DFT results

rev-vdW-DF2 on r²SCAN+rVV10 geometries gives one Ta atom on free-standing pristine monolayer 1H-WS2 (remark: the same calculation in r2SCAN+rVV10 missed its lab check; a lower state that displaces an atom of the sheet isn't counted) a binding energy at the most stable site, relative to the free atom (positive = bound) of 3.01 eV.

r²SCAN+rVV10 predicts that lone cesium adatom on suspended monolayer graphene with a single C vacancy whose 3 bordering atoms are all nitrogen substitutionals (remark: this method missed its lab check) has a binding energy at the most stable site, relative to the free atom (positive = bound) of 3.58 eV, a transition-state energy for penetration relative to the free atom of 7.93 eV, a relative energy of the deepest site (zero: Cs atom in its bulk) of -2.81 eV, an E$_f$ of the penetration transition state (μ_Cs = bulk Cs) of 8.71 eV, an energy change from an adatom on the pristine sheet to the most stable site of -1.84 eV and an energy change from an adatom on the pristine sheet to the transition state for crossing the sheet of 9.67 eV.

RPBE on rescaled r²SCAN geometries gives the Si-Cl complex formed by replacing two Cu atoms with one Si and one Cl in Cu (Fm$\bar{3}$m) (108 atoms in the defect-free supercell) (remark: the same calculation in r2SCAN missed its lab check on indium's pairs in Cu and Ag) a binding energy (most stable structure identified, positive for attraction and negative for repulsion) of 0.074 eV.

RPBE on r²SCAN+rVV10 geometries predicts that one Hf atom on free-standing monolayer 1T-ZrS2 with two S vacancies, one in each face and as close as they can be (remark: the same calculation in r2SCAN+rVV10 missed its lab check; includes a lasting relaxation of the sheet; the empty opening is metastable; a lower state that displaces an atom of the sheet isn't counted; a site away from the opening is lower) has a binding energy at the most stable site, relative to the free atom (positive = bound) of 5.03 eV and an energy change from an adatom on the pristine sheet to the most stable site of -0.05 eV.

RPBE on rescaled r²SCAN geometries gives the Cu-O pair (Cu on Al's site and interstitial O) in Al (Fm-3m) (108-site supercell, 4.43 Å apart, sharing 1 host neighbour, O beside 4 Al) (remark: not checked against measurements; takes r2SCAN's k-mesh correction, which is too large for this functional; may not be converged with the k-mesh) a binding energy (positive for attraction) of 0.027 eV.

rev-vdW-DF2 on r²SCAN+rVV10 geometries predicts that one Rh atom on free-standing monolayer h-BN with a single B vacancy whose 3 rim atoms are replaced by O (remark: the same calculation in r2SCAN+rVV10 missed its lab check) has a binding energy at the most stable site, relative to the free atom (positive = bound) of 1.36 eV, a transition-state energy for penetration relative to the free atom of 0.25 eV, an energy change from an adatom on the pristine sheet to the most stable site of -0.03 eV and an energy change from an adatom on the pristine sheet to the transition state for crossing the sheet of 1.58 eV.

rev-vdW-DF2 on r²SCAN+rVV10 geometries predicts that one Pd atom on free-standing monolayer h-BN with a single B vacancy, at 4% biaxial tension (remark: the same calculation in r2SCAN+rVV10 missed its lab check) has a binding energy at the most stable site, relative to the free atom (positive = bound) of 6.04 eV, a transition-state energy for penetration relative to the free atom of -5.03 eV, an energy change from an adatom on the pristine sheet to the most stable site of -4.73 eV and an energy change from an adatom on the pristine sheet to the transition state for crossing the sheet of -3.73 eV.

rev-vdW-DF2 on r²SCAN+rVV10 geometries gives isolated Mg atom on substrate-free 1T-SnS$_2$ single layer with a cross-layer S vacancy pair on nearest-neighbour top and bottom sites (remark: the same calculation in r2SCAN+rVV10 missed its lab check) a binding energy at the most stable site, relative to the free atom (positive = bound) of 3.54 eV and an energy change from an adatom on the pristine sheet to the most stable site of -1.40 eV.

RPBE on r²SCAN+rVV10 geometries gives single Zn atom on suspended single-layer 1H-WS$_2$ with one V_S in the top face (remark: the same calculation in r2SCAN+rVV10 missed its lab check) a binding energy at the most stable site, relative to the free atom (positive = bound) of -0.51 eV, a transition-state energy for penetration relative to the free atom of 6.10 eV, an energy change from an adatom on the pristine sheet to the most stable site of 0.38 eV and an energy change from an adatom on the pristine sheet to the transition state for crossing the sheet of 5.97 eV.

RPBE on rescaled r²SCAN geometries gives a pair of substitutional titanium atoms on the Al sublattice of NiAl intermetallic (Pm$\bar{3}$m) (CsCl structure, 108-atom host supercell, relaxed distance 2.95 Å, ideal site distance 2.86 Å, 4 common host neighbors) (remark: not checked against measurements) a binding energy (positive for attraction) of -0.183 eV.

HSE06+rVV10 on r²SCAN+rVV10 geometries gives one Cr atom on defect-free freestanding single-layer 1T-SnS$_2$ (remark: the same calculation in r2SCAN+rVV10 missed its lab check) a binding energy at the most stable site, relative to the free atom (positive = bound) of 2.80 eV and a transition-state energy for penetration relative to the free atom of 0.02 eV.

rev-vdW-DF2 on r²SCAN+rVV10 geometries gives one Al atom on free-standing monolayer 1H-WS2 with two neighbouring S vacancies in the upper face (remark: the same calculation in r2SCAN+rVV10 missed its lab check) a binding energy at the most stable site, relative to the free atom (positive = bound) of 2.25 eV, a transition-state energy for penetration relative to the free atom of 0.97 eV, an energy change from an adatom on the pristine sheet to the most stable site of -1.21 eV and an energy change from an adatom on the pristine sheet to the transition state for crossing the sheet of 2.01 eV.

RPBE on r²SCAN+rVV10 geometries predicts that Mg on pristine free-standing 1L h-BN (single atom) (remark: the same calculation in r2SCAN+rVV10 missed its lab check) has a binding energy at the most stable site, relative to the free atom (positive = bound) of -0.05 eV and a transition-state energy for penetration relative to the free atom of 6.75 eV.

r²SCAN+rVV10 predicts that one Pt atom on free-standing graphene with a four-atom hole (one C and its three neighbours) whose 6 rim atoms each carry one H (remark: this method missed its lab check) has a binding energy at the most stable site, relative to the free atom (positive = bound) of 3.40 eV, a relative energy of the deepest site (zero: Pt atom in its bulk) of 2.71 eV and an energy change from an adatom on the pristine sheet to the most stable site of -1.65 eV.

RPBE-D3(0) on r²SCAN+rVV10 geometries gives atomic Br (one atom) on free-standing graphene with a single-ring hexavacancy lined by 6 O atoms in place of its rim carbons (remark: barely checked against measurements) an adsorption energy at the most favorable site (isolated-atom reference, positive if exothermic) of 0.91 eV and an energy relative to ½ Br2 (at its deepest site) of 0.20 eV.

RPBE-D3(0) on r²SCAN+rVV10 geometries predicts that a lone Br atom on a substrate-free monolayer of hexagonal BN with one vacant N site (the relaxed defect's two sides differ, and one is called the upper) (remark: barely checked against measurements) has an adsorption energy at the most favorable site (isolated-atom reference, positive if exothermic) of 3.79 eV, an energy relative to ½ Br2 (at its deepest site) of -2.67 eV and an energy relative to an adatom on the pristine sheet (at its deepest site) of -3.31 eV.

RPBE on rescaled r²SCAN geometries gives a pair of substitutional platinum atoms on the Ni sublattice of nickel silicide (NiSi) (Pnma) (MnP structure, 96-atom host supercell, relaxed distance 3.41 Å, ideal site distance 3.34 Å, 2 common host neighbors) (remark: not checked against measurements) a binding energy (positive for attraction) of 0.003 eV.

r²SCAN+rVV10 gives one Sr atom on free-standing graphene with a trivacancy (remark: this method missed its lab check) a binding energy at the most stable site, relative to the free atom (positive = bound) of 4.64 eV, a relative energy of the deepest site (zero: Sr atom in its bulk) of -2.66 eV and an energy change from an adatom on the pristine sheet to the most stable site of -3.38 eV.

rev-vdW-DF2 on r²SCAN+rVV10 geometries gives one Ni atom on free-standing monolayer 1H-MoS2 with a 21.8° tilt boundary of pentagons and heptagons, with S-S bonds (remark: the same calculation in r2SCAN+rVV10 missed its lab check) a binding energy at the most stable site, relative to the free atom (positive = bound) of 5.71 eV, a transition-state energy for penetration relative to the free atom of -4.45 eV, an energy change from an adatom on the pristine sheet to the most stable site of -2.29 eV and an energy change from an adatom on the pristine sheet to the transition state for crossing the sheet of -1.02 eV.

HSE06+rVV10 on r²SCAN+rVV10 geometries predicts that one Fe atom on free-standing graphene with a divacancy whose 4 rim atoms are replaced by N and O in turn (remark: the same calculation in r2SCAN+rVV10 missed its lab check) has a binding energy at the most stable site, relative to the free atom (positive = bound) of 3.33 eV and an energy change from an adatom on the pristine sheet to the most stable site of -3.19 eV.

RPBE on r²SCAN+rVV10 geometries predicts that single Ti adatom on a free-standing h-BN monolayer containing a divacancy (remark: the same calculation in r2SCAN+rVV10 missed its lab check) has a binding energy at the most stable site, relative to the free atom (positive = bound) of 8.05 eV, a transition-state energy for penetration relative to the free atom of -7.37 eV, an energy change from an adatom on the pristine sheet to the most stable site of -7.68 eV and an energy change from an adatom on the pristine sheet to the transition state for crossing the sheet of -7.00 eV.

rev-vdW-DF2 on r²SCAN+rVV10 geometries gives one Y atom on a free-standing trigonal-prismatic (1H) WS$_2$ monolayer lacking one S atom in the upper face and the S atom directly beneath it (remark: the same calculation in r2SCAN+rVV10 missed its lab check) a binding energy at the most stable site, relative to the free atom (positive = bound) of 4.67 eV, a transition-state energy for penetration relative to the free atom of 1.11 eV, an energy change from an adatom on the pristine sheet to the most stable site of -2.74 eV and an energy change from an adatom on the pristine sheet to the transition state for crossing the sheet of 3.04 eV.

HSE06+rVV10 on r²SCAN+rVV10 geometries predicts that an Pb adatom on free-standing bicrystalline graphene with a pentagon-heptagon tilt boundary, θ = 21.8° (remark: the same calculation in r2SCAN+rVV10 missed its lab check) has a binding energy at the most stable site, relative to the free atom (positive = bound) of 0.87 eV, a transition-state energy for penetration relative to the free atom of 9.32 eV, an energy change from an adatom on the pristine sheet to the most stable site of -0.41 eV and an energy change from an adatom on the pristine sheet to the transition state for crossing the sheet of 9.78 eV.

RPBE on r²SCAN+rVV10 geometries gives Co adatom on free-standing graphene with a divacancy having 4 edge C atoms substituted by N (remark: the same calculation in r2SCAN+rVV10 missed its lab check) a binding energy at the most stable site, relative to the free atom (positive = bound) of 6.65 eV and an energy change from an adatom on the pristine sheet to the most stable site of -6.51 eV.

RPBE on r²SCAN+rVV10 geometries predicts that one W atom on free-standing pristine monolayer h-BN, at 2% biaxial tension (remark: the same calculation in r2SCAN+rVV10 missed its lab check) has a binding energy at the most stable site, relative to the free atom (positive = bound) of -0.09 eV.

RPBE on r²SCAN+rVV10 geometries predicts that Cu single atom on defective free-standing 1H-WS$_2$ monolayer with one missing W atom (remark: the same calculation in r2SCAN+rVV10 missed its lab check) has a binding energy at the most stable site, relative to the free atom (positive = bound) of 3.83 eV, a transition-state energy for penetration relative to the free atom of -3.76 eV, an energy change from an adatom on the pristine sheet to the most stable site of -3.29 eV and an energy change from an adatom on the pristine sheet to the transition state for crossing the sheet of -3.22 eV.

r²SCAN+rVV10 gives isolated Al atom on substrate-free 1T-PtS$_2$ single layer with a cross-layer S vacancy pair on nearest-neighbour top and bottom sites (remark: this method missed its lab check; the empty opening is metastable; a lower state that displaces an atom of the sheet isn't counted) a binding energy at the most stable site, relative to the free atom (positive = bound) of 5.36 eV, a relative energy of the deepest site (zero: Al atom in its bulk) of -1.63 eV and an energy change from an adatom on the pristine sheet to the most stable site of -3.52 eV.

HSE06+rVV10 on r²SCAN+rVV10 geometries predicts that Hf single atom on defective free-standing 1H-MoS$_2$ monolayer with one missing Mo atom (remark: the same calculation in r2SCAN+rVV10 missed its lab check) has a binding energy at the most stable site, relative to the free atom (positive = bound) of 15.41 eV and an energy change from an adatom on the pristine sheet to the most stable site of -12.78 eV.

r2SCAN predicts that the complex formed by two interstitial oxygen atoms in CuAl$_2$ intermetallic (I4/mcm) (structure: θ phase, supercell: 96 sites, pair distance: 2.59 Å, shared host neighbors: 2, Al neighbors of each O: 4) (remark: not checked against measurements) has a binding energy (positive for attraction) of 0.378 eV.

r²SCAN+rVV10 gives one Zn atom on free-standing monolayer h-BN with a six-atom hole (one ring) (remark: this method missed its lab check) a binding energy at the most stable site, relative to the free atom (positive = bound) of 2.47 eV, a relative energy of the deepest site (zero: Zn atom in its bulk) of -0.78 eV and an energy change from an adatom on the pristine sheet to the most stable site of -2.33 eV.

HSE06+rVV10 on r²SCAN+rVV10 geometries predicts that single Ti atom on freestanding graphene with a V3 defect (remark: the same calculation in r2SCAN+rVV10 missed its lab check) has a binding energy at the most stable site, relative to the free atom (positive = bound) of 7.98 eV and an energy change from an adatom on the pristine sheet to the most stable site of -6.63 eV.

rev-vdW-DF2 on r²SCAN+rVV10 geometries predicts that one ruthenium atom on an unsupported 1H-MoSe$_2$ monolayer with two neighbouring columns of selenium removed (remark: the same calculation in r2SCAN+rVV10 missed its lab check) has a binding energy at the most stable site, relative to the free atom (positive = bound) of 6.30 eV, a transition-state energy for penetration relative to the free atom of -5.43 eV, an energy change from an adatom on the pristine sheet to the most stable site of -3.50 eV and an energy change from an adatom on the pristine sheet to the transition state for crossing the sheet of -2.63 eV.